Computed values

La-Ni-Pt-Sn compound LaNiPtSn2 in P4/nmm by PBEsol+DMFT -> largest lasting moment of a d shell in the paramagnet 0.043 μB, largest instantaneous moment of a d shell 0.950 μB, mass enhancement of the quasiparticles 1.064
Ti-Mo-Co-Pt compound TiMoCo3Pt3 in P-4m2 by PBEsol+DMFT -> largest lasting moment of a d shell in the paramagnet 0.979 μB, largest instantaneous moment of a d shell 1.790 μB, mass enhancement of the quasiparticles 1.927
CoFe3Ni4 in P4/mmm, +4.5% shear strain between [100] and [001] by PBEsol+DMFT -> largest lasting moment of a d shell in the paramagnet 2.113 μB, largest instantaneous moment of a d shell 2.530 μB
TiPt2Se3Te3 in P31m, +2.4% biaxial strain parallel to (0001) by PBEsol+DMFT -> largest lasting moment of a d shell in the paramagnet 0.040 μB, largest instantaneous moment of a d shell 1.494 μB, mass enhancement of the quasiparticles 1.047